Simulation summary

1. Hf2ZnMgO6 [R3], -1.6% biaxial strain in the (0001) plane: r2SCAN meta-GGA mean in-plane stress, positive in tension -6.666 GPa
2. Hg2CuZr [F-43m], +3% biaxial strain in the (001) plane, other dimensions held: DFT (PBEsol) (remark: doubtful) mean in-plane stress, positive in tension 6.374 GPa
3. In2AlAsSb2 [Imm2], -4.5% biaxial strain in the (001) plane: DFT-LDA mean in-plane stress, positive in tension -3.972 GPa
4. ordered Ge0.125Si0.875 [C2/m], +1.5% biaxial strain in the (010) plane, other dimensions held: r2SCAN meta-GGA mean in-plane stress, positive in tension 3.350 GPa
5. CsSnI2Br [P4/mmm], +1.6% biaxial strain in the (001) plane: DFT (PBE) mean in-plane stress, positive in tension 0.592 GPa
6. Nb3TaTi2N6 [Cm], +2.4% biaxial strain in the (100) plane, other dimensions held: DFT (PBE) mean in-plane stress, positive in tension 14.52 GPa
7. Si2N2O [Cmc21], +2% biaxial strain in the (001) plane: DFT (PBEsol) mean in-plane stress, positive in tension 7.043 GPa
8. SnGeSb2Te5 [Cm], +2% biaxial strain in the (010) plane, other dimensions held: DFT (PBEsol) mean in-plane stress, positive in tension 1.432 GPa
9. In4Se3S [Cm], +3% biaxial strain in the (100) plane, other dimensions held: PBE+D3(BJ) mean in-plane stress, positive in tension 2.286 GPa
10. Zn3YPAs2 [P-6m2], +2.25% biaxial strain in the (11-20) plane, other dimensions held: DFT-LDA mean in-plane stress, positive in tension 2.951 GPa
11. lead zirconate titanate 50/50 [Pmm2], +4.5% biaxial strain in the (001) plane: DFT (PBEsol) mean in-plane stress, positive in tension 4.187 GPa
12. AlGa3InSb5 [Imm2], -1.2% biaxial strain in the (001) plane: DFT (PBE) mean in-plane stress, positive in tension -0.891 GPa
13. ordered Sn0.5Ge0.5Se2 [P2/m], -1.5% biaxial strain in the (100) plane: DFT-LDA mean in-plane stress, positive in tension -1.669 GPa
14. SbGaSe2Te [C2/m], +3% biaxial strain in the (100) plane, other dimensions held: r2SCAN+D3(BJ) mean in-plane stress, positive in tension 2.967 GPa
15. stannite Cu2CdSnSe4 [I-42m], +1% biaxial strain in the (001) plane: DFT (PBEsol) (remark: doubtful) mean in-plane stress, positive in tension 0.530 GPa
16. indium(II) telluride [R3m], +2.4% biaxial strain in the (0001) plane, other dimensions held: PBE+D3(BJ) mean in-plane stress, positive in tension 1.512 GPa